Simulation summary

CuCo (R-3m, No. 166) was studied in DFT (PBEsol), where its N(E) within ~0.2 eV of EF equals 0.993 states/eV per atom, its Fermi-surface average of vF equals 3.383 10⁵ m/s, its spin polarisation in the vicinity of the Fermi level equals -65.66 %, its maximum atom-resolved spin moment equals 1.567 μB and its total-energy difference E − E_P-6m2 equals -11.38 meV per atom.